HfPd intermetallic (space group #129) by DFT-PBEsol -> calculated band gap 0.00 eV
ScSbS (space group #129) by DFT-r2SCAN (remark: doubtful: the k-mesh, or the interpolation on it, may be too coarse) -> density of states within about 0.2 eV of the Fermi level 0.036 states/eV per atom